Computed values

Formula, Symmetry, System, experiment, Theory, Result
TiP3N6, C2/c, -, -, r2SCAN+rVV10, computed energy gap 0.00 eV
GeMoSe5, "Pc, No. 7", -, -, r2SCAN+rVV10, density ρ 5.11 g/cm^3; decomposition energy ΔEd (compound minus competing phases) 60 meV atom⁻¹; cohesive energy 3.76 eV atom⁻¹
BaMn3FeF11, "P6_3, No. 173", -, -, hybrid DFT (HSE06), computed energy gap 2.44 eV
LTT La2NiO4, -, -, "La2NiO4 (Fmmm): density 7.02 g/cm³ (powder, 298 K, from literature cell parameters, X-ray density)", r2SCAN+U, density ρ 6.95 g/cm^3; decomposition energy ΔEd (compound minus competing phases) 10 meV atom⁻¹
SrNiPd4, P-6m2, "double counting: fixed, bands: r2scan, kelvin: 600", -, "r2SCAN+DMFT at 600 K with a fixed double counting, paramagnetic", energy gap from paramagnetic DMFT 0.0 eV; largest screened local moment along one axis from paramagnetic DMFT 0.79 μB; largest equal-time local moment ⟨m_z²⟩^(1/2) from dynamical mean-field theory (DMFT) 1.02 μB
BaCo4N2, "Immm, No. 71", -, -, DFT (r2SCAN), largest local moment 1.54 μB; net magnetization 0.00 T; spin polarization ratio at the Fermi energy (absolute value) 0.00 %; min(E_non-FM) − EFM -194 meV per magnetic atom
LuMgTiH7, "P-1, No. 2", -, -, r2SCAN+rVV10, largest local moment 0.67 μB; net magnetization 0.00 T; spin polarization ratio at the Fermi energy (absolute value) 0.00 %; min(E_non-FM) − EFM -36 meV per magnetic atom
bismuth selenide, "P2_1/m, No. 11", -, -, G0W0 from r2SCAN (with r2SCAN's spin-orbit coupling added), "smallest direct bandgap in single-shot GW (G₀W₀) with spin–orbit effects 0.92 eV; computed Eg,dir − Eg (G0W0+SOC) 0.10 eV"
FeP2TeO8, P-1, -, -, r2SCAN+U, ΔHf -1.99 eV atom⁻¹
BiSbSe3, "P2_1/m, No. 11", -, -, r2SCAN+rVV10, K0 24 GPa
Rb2LiSc3S6, "P-3m1, No. 164", -, -, hybrid DFT (HSE06), computed minimum direct band gap 3.65 eV
Au4S, "P-43m, No. 215", -, -, r2SCAN+rVV10, density ρ 13.78 g/cm^3; decomposition energy ΔEd (compound minus competing phases) 80 meV atom⁻¹; cohesive energy 3.62 eV atom⁻¹